Computed values

- V₆PtGa in Pm-3: hybrid DFT (HSE06) density of states within about 0.4 eV of the Fermi level 0.697 states/eV per atom
- MnAu₇In₂Sb₂ in I4/mmm: TM (remark: not the ground state) density of states within about 0.4 eV of the Fermi level 0.434 states/eV per atom, spin polarisation near the Fermi level -8.53 %, largest spin moment on one atom 4.166 μB